LDA run on Zr₅AgIn₃ in P6₃/mcm, neutral antisite In on the Ag sublattice (In_Ag), 36-atom cell, μ_i = μ_i(pure element) (remark: doubtful: it includes the strain energy of another functional's geometry) finished: defect formation energy = -0.86 eV
PBEsol run on Rh2Zn4GeSi in P-6m2, neutral Rh vacancy (next to 3 Ge and 8 Zn), 32-atom cell, from the pure elements finished: defect formation energy = 1.97 eV
rMS-RPBEl run on Al₇P₂As₅ in Imm2, neutral vacant As site (Va_As) (site 3 of 3), 28-atom cell, μ_i = μ_i(pure element) (remark: doubtful: it includes the strain energy of another functional's geometry) finished: defect formation energy = 3.99 eV
r2SCAN run on ZrWMoS₆, neutral antisite Mo on the S sublattice (Mo_S) (next to 2 Mo and 1 W) in a sheet, 27-atom cell, μ_i = μ_i(pure element) finished: defect formation energy = 3.59 eV
r2SCAN run on V5Cr in Cmmm, neutral V-on-Cr antisite, 24-atom cell, Cr-rich finished: defect formation energy = -0.11 eV
AM05 run on NaYTl₂Cl₆ in R3̄, neutral vacant Y site (Va_Y), 40-atom cell, μ_i = μ_i(pure element) (remark: doubtful: it includes the strain energy of another functional's geometry) finished: defect formation energy = 9.57 eV
PET-OMat-S (machine-learned potential) run on Au₄AgZn₂Al in R3̄m, neutral antisite Au on the Zn sublattice (Au_Zn), 32-atom cell, μ_i = μ_i(pure element) finished: defect formation energy = 0.37 eV
LDA run on Cr₂Co in I4/mmm, neutral vacant Co site (Va_Co), Co-rich limit, 27-atom supercell (remark: doubtful: it includes the strain energy of another functional's geometry) finished: defect formation energy = 2.91 eV